Relaxed structures from a DFT study of one impact of a neutral 50 eV Ar atom on Si(100)-(2×1), with one H on each dimer atom; incident along the normal, on a line that passes 0.35 Å from H 1.4 Å above the top and 0.28 Å from Si at the top

They can include metastable forms, forms that only their symmetry keeps from distorting, and reference structures, such as a clean host or a free molecule. Many lattices were held, and may come from another functional. Learned potentials proposed many of the starting structures, and made any amorphous part.

A slab after an impact (47 H and 144 Si atoms, net moment 1 μB), relaxed in r2SCAN with the first 64 atoms held:
191
Lattice="10.8715 10.8715 0 -10.8715 10.8715 0 0 0 27.1" pbc="T T F"
H 0.806 0.806 2.006
H 1.912 1.912 2.006
H -1.914 3.522 2
H 3.524 3.524 2.006
H -0.804 4.632 2
H 4.63 4.63 2.006
H -4.63 6.241 2.006
H 0.804 6.239 2
H 6.242 6.242 2.006
H -3.524 7.348 2.006
H 7.348 7.348 2.006
H 1.914 7.35 2
H -7.35 8.957 2
H -1.912 8.959 2.006
H 3.522 8.957 2
H 8.959 8.959 2.006
H -6.239 10.068 2
H -0.806 10.066 2.006
H 4.632 10.068 2
H 10.066 10.066 2.006
H -4.632 11.675 2
H 0.806 11.677 2.006
H 6.239 11.675 2
H -3.522 12.786 2
H 1.912 12.784 2.006
H 7.35 12.786 2
H -1.914 14.393 2
H 3.524 14.395 2.006
H -0.804 15.504 2
H 4.63 15.502 2.006
H 0.804 17.111 2
H 1.914 18.222 2
Si 0 0 2.928
Si -2.718 2.718 2.928
Si 2.718 2.718 2.928
Si -5.436 5.436 2.928
Si 0 5.436 2.928
Si 5.436 5.436 2.928
Si -8.154 8.154 2.928
Si -2.718 8.154 2.928
Si 2.718 8.154 2.928
Si 8.154 8.154 2.928
Si -5.436 10.872 2.928
Si 0 10.872 2.928
Si 5.436 10.872 2.928
Si -2.718 13.589 2.928
Si 2.718 13.589 2.928
Si 0 16.307 2.928
Si -1.359 1.359 4.287
Si -4.077 4.077 4.287
Si 1.359 4.077 4.287
Si -6.795 6.795 4.287
Si -1.359 6.795 4.287
Si 4.077 6.795 4.287
Si -9.513 9.513 4.287
Si -4.077 9.513 4.287
Si 1.359 9.513 4.287
Si 6.795 9.513 4.287
Si -6.795 12.231 4.287
Si -1.359 12.231 4.287
Si 4.077 12.231 4.287
Si -4.077 14.948 4.287
Si 1.359 14.948 4.287
Si -1.359 17.666 4.287
Si -0.033 2.671 5.579
Si -2.721 5.442 5.622
Si 2.764 5.469 5.58
Si -0.007 8.157 5.621
Si -8.133 10.863 5.631
Si 2.708 10.879 5.643
Si -5.428 13.57 5.632
Si 5.427 13.601 5.643
Si -0.013 19.047 5.65
Si -5.407 8.129 5.669
Si 5.416 8.162 5.676
Si -2.692 10.843 5.669
Si 8.145 10.891 5.676
Si -0.011 13.6 5.669
Si -2.74 16.32 5.65
Si 2.707 16.318 5.668
Si 1.322 1.321 6.936
Si -1.406 4.013 6.905
Si 4.114 4.115 6.937
Si 1.421 6.842 6.904
Si 6.775 6.786 7.043
Si -6.8 9.495 6.993
Si 4.039 9.54 7.038
Si 9.523 9.535 7.043
Si -4.059 12.235 6.994
Si 1.365 12.226 7.022
Si 6.767 12.269 7.037
Si 4.082 14.945 7.021
Si -1.391 14.976 7.021
Si 1.33 17.697 7.02
Si -4.021 6.766 7.056
Si -1.327 9.459 7.056
Si 0.525 4.913 7.791
Si 2.182 3.253 7.904
Si -5.34 10.775 8.296
Si 0.024 0.04 8.419
Si -2.759 2.79 8.402
Si -5.426 5.428 8.388
Si 5.396 5.415 8.418
Si -8.191 8.203 8.382
Si 2.646 8.194 8.402
Si 0.011 10.862 8.39
Si 5.397 10.91 8.399
Si -2.766 13.626 8.384
Si 2.744 13.565 8.39
Si -0.04 16.347 8.382
Si -2.705 19.014 8.383
Si -2.565 8.002 8.473
Si -1.352 1.461 9.704
Si -6.806 6.824 9.662
Si 3.974 6.788 9.706
Si -4.002 9.438 9.695
Si 6.788 9.52 9.67
Si -1.386 12.241 9.663
Si 1.349 14.957 9.65
Si -9.501 9.56 9.835
Si -4.126 14.935 9.834
Si -1.376 17.684 9.827
Si -4.103 4.125 9.86
Si 1.315 9.541 9.861
Si -6.492 11.929 9.939
Si 4.072 12.238 9.862
Si 0.321 5.118 10.01
Si -8.113 13.55 10.05
Si -1.352 6.788 10.21
Si -0.173 3.059 11.012
Si 2.377 5.607 11.014
Si 5.404 8.138 10.973
Si -5.485 8.19 11.024
Si -2.754 10.92 11.024
Si 8.17 10.904 10.974
Si -0.018 13.599 10.968
Si 2.708 16.325 10.968
Si -2.753 16.309 11.208
Si -0.004 19.061 11.21
Si -8.099 10.868 11.265
Si 2.707 10.87 11.261
Si -5.431 13.536 11.27
Si 5.44 13.604 11.26
Si -2.889 5.475 11.41
Si -0.037 8.323 11.409
Si 1.64 1.966 12.147
Si 3.468 3.795 12.149
Si -1.307 14.892 12.446
Si 1.413 17.612 12.445
Si 6.641 6.806 12.458
Si 4.153 9.415 12.492
Si 9.503 9.669 12.459
Si 6.895 12.156 12.49
Si 1.258 12.325 12.476
Si 3.984 15.049 12.475
Si -4.279 6.932 12.589
Si -6.769 9.436 12.568
Si -1.497 9.711 12.588
Si -4 12.202 12.569
Si -1.477 4.075 12.683
Si 1.363 6.915 12.684
Si -0.312 0.687 13.517
Si 4.751 5.755 13.517
Si 7.658 8.65 13.647
Si 0.479 15.826 13.649
Si 5.96 10.35 13.674
Si 2.184 14.125 13.667
Si 3.139 18.519 13.749
Si 3.286 7.633 13.789
Si -3.283 8.719 13.766
Si -4.981 10.415 13.755
Si -0.521 11.477 13.771
Si 8.677 13.021 13.788
Si -2.212 13.167 13.751
Si 4.829 16.827 13.772
Si -0.021 5.458 13.876
H 0.209 0.311 14.871
H 5.127 5.235 14.871
H -0.721 6.156 14.999
H 8.032 8.277 15.044
H 0.102 16.204 15.044
H 5.593 10.715 15.075
H -5.364 10.797 15.148
H -2.579 13.61 15.13
H 2.545 13.764 15.071
H 2.698 18.886 15.128
H 3.078 8.018 15.217
H -2.917 8.351 15.165
H -0.107 11.115 15.159
H 8.294 13.231 15.218
H 5.193 16.414 15.161
